DFT results

Fe(OH)F2 (space group I41/amd) by r2SCAN+U -> density 2.56 g/cm^3, decomposition energy ΔEd (compound minus competing phases) 31 meV atom⁻¹